DFT results

Q: What does harmonic transition-state theory on rev-vdW-DF2 give for the reaction Ni(tmeda)Cl2* → Ni(CH3N(CH3)CH2CHN(CH3)CH3)Cl2* + H* on Al-terminated NiAl(100) (tmeda: tetramethylethylenediamine) (remark: this method missed its lab check on barriers; the barrier may be far too high, as the path may not begin at the reactant's lowest pose; it probably has a faster way to split)?
A: The log₁₀ of the forward rate constant kf (s⁻¹) at 200 °C is 0.7, the log₁₀ of the forward rate constant kf (s⁻¹) at 300 °C is 3.2, the log₁₀ of the forward rate constant kf (s⁻¹) at 400 °C is 4.9, the log10 of the site-normalized backward rate constant in s⁻¹ at unit coverages, 300 °C is -1.1 and the log10 of the reactive sticking coefficient at 300 °C is 0.0.